Simulation summary

amorphous InGaZnO4 with 6.9 OH groups/nm², O atom (in C2H6GaO; bonded to H and Ga, and to Ga of the surface; donating an H bond to O) of the adsorbed product of the step O-GaEt2* + H2O → O-GaEt(OH)* + C2H6 (earlier: GaEt3 binds at O-H and loses Et as C2H6), coverage 0.86 per nm²; PBEsol ΔSCF on r²SCAN+rVV10 geometries (remark: its lab check passed, but had no case like this; one small patch, and a learned potential made the glass; the surface is metastable, as it has a lower form; the product may have lower forms); O 1s core-level binding energy (CLBE, from the surface's pre-adsorption vacuum level, aligned to one measured peak) 536.30 eV; O 1s relative binding energy (substrate line set to zero) 1.65 eV
monoclinic zirconia [P21/c, #14], Sc(Zr) center, charge 0, spin 1/2, about C1 symmetry, nucleus: O with 3 Zr at 2.04 to 2.18 Å, 2.82 Å from the atom with the most spin; HSE (remark: a lower, rearranged state exists); p contribution to the site's PAW-sphere spin magnetisation 0.038 electrons
bare Ru(10-10) following sulfur adsorption, 13.1 × 10¹⁴ cm⁻² S added, reaction 1/2 S2(g) → S(surface), 0.92 nm² cell; r²SCAN+rVV10 (remark: this method missed its lab check; a rebuilt layer, which a real surface needn't reach; r2SCAN+rVV10's magnetism here may be an artefact); average ΔE of reaction over the coverage range from zero to the present coverage -2.48 eV; average reaction energy from 8.7 per nm² to this coverage -0.56 eV
hydroxylated MgO(111), with 13.1 bridging OH per nm², etch step *Mg + *OH + HF(g) → *Mg-F + H2O(g) (HF turning OH into H2O), 0.91 nm² cell; HSE06-D3(BJ)//r²SCAN+rVV10 (remark: not checked against measurements); binding energy of the reactant to the surface (negative if bound) -0.85 eV; E_rxn (non-interacting products minus non-interacting reactants) -0.87 eV; E(adsorbed products) − E(separated reactants) -1.49 eV; energy required to desorb the volatile reaction product 0.61 eV
HfSiO4 (hafnium silicate) [I41/amd, #141], Si(Hf)-H(i) associate, in its lowest form at each charge; HSE (remark: not checked against measurements); charge-state +2 relaxation volume, Fermi level pinned to the valence band edge -3.7 Å^3; ΔV_rel (q = +2, EF = EC) 4.2 Å^3
H-saturated Si(111) (one H bonded to each top Si atom) after 5.2 HF per nm² have been adsorbed, 1.15 nm² cell; r²SCAN+rVV10 (remark: a rebuilt layer, which a real surface needn't reach); mean Bader charge of lifted surface Si bonded to 3 F from the added atoms, before modification -0.01 e; average Bader charge after modification on lifted surface Si bonded to 3 added F 2.13 e; average length of the intact Si–Si back bonds before surface modification, for a lifted surface Si that binds 3 added F 2.346 angstrom; mean Si–Si back-bond length after modification (intact bonds, lifted surface Si bound to 3 added F) 2.334 angstrom
HfAl2O5 in non-crystalline form, one N2 molecule; transition-state theory on r²SCAN on r²SCAN+rVV10 geometries (remark: not checked against measurements; a learned potential made the glass; for the intact gas, which may also react with the glass; uncertain by an order of magnitude or more; a real film may be far more permeable; in some cells the gas is partly an ion, which semilocal DFT favours, or one of the path's saddles is unconfirmed, so the barrier may be too low, or a lower path may be missing, or the gas reacts beyond the saddle); log10 P (P in mol m⁻¹ s⁻¹ Pa⁻¹, dilute gas, 25 °C, median of 5 cells) -101.1; log10 P (P in mol m⁻¹ s⁻¹ Pa⁻¹, dilute gas, 200 °C, median of 5 cells) -69.7; log10 P (P in mol m⁻¹ s⁻¹ Pa⁻¹, dilute gas, 400 °C, median of 5 cells) -53.7
α-cristobalite SiO2(101) with 4.9 single silanols per nm², reaction O-GaEt(OH)* + H2O → O-Ga(OH)2* + C2H6 (co-reactant's ligand exchange; following O-H* + GaEt3 → O-GaEt2* + C2H6 and then O-GaEt2* + H2O → O-GaEt(OH)* + C2H6; the grafted Ga is bonded to one O and one OH of the surface), 1.63 nm² cell; r²SCAN+rVV10; change in slab dipole per cell along the outward normal from before to after the step, once any volatile product has left -0.61 e Å
electron-induced loss of a singly charged fluorine cation from gas-phase OsF5 leaving neutral OsF4 and 2 free electrons; CCSD(T)//ωB97X-D3(BJ) (remark: not checked against measurements; a ground state's spin is unsure); thermodynamic threshold energy at 0 K 20.33 eV
clean Mo(110) surface, C atom (bonded to H and 2 C, and to 2 Mo of the surface; one of 3 alike) of intact adsorbed HfCp(NMe2)3, coverage 0.89 per nm²; r²SCAN+rVV10 (remark: partly dissociated, with a bond stretched by over 18%); bond length d(C-H) 1.09 angstrom; shortest C–C bond length 1.48 angstrom; maximum bond distance r_max(C–C) 1.51 angstrom; shortest C–Mo bond length to the surface 2.30 angstrom; longest adsorbate–surface C–Mo bond 2.54 angstrom; perpendicular height above the outermost heavy atom of the adsorbate-free substrate 2.0 angstrom
amorphous As2Se3, reaction As-Se + H2 → As-H + H-Se of one molecule with one As-Se bond, at one 2.46 Å bond picked as typical, with the attacked As bonded to 3 Se, and the leaving Se to 1 Se and 1 As at an angle of 108° to the bond, in the product; r²SCAN+rVV10 (remark: a learned potential made the glass); net Bader charge of the arsenic atom under attack 0.62 e; Bader charge on the leaving Se atom 0.07 e; Bader charge of the molecule-derived attacking H -0.21 e; Bader charge on the transferred H atom -0.04 e
alpha-Al2O3 [R-3c], La on Al's site next to a vacancy of O, net spin 0 μB at charge +2 and 1 μB at charge +1, in a metastable form at charge +2; r²SCAN + one-dimensional multiphonon theory with HSE06 coupling (remark: such values missed their lab check badly, and real capture can be far faster); hole trapping cross-section at 300 K, direct multiphonon mechanism, trap charge +1 before capture 3.1e-23 cm²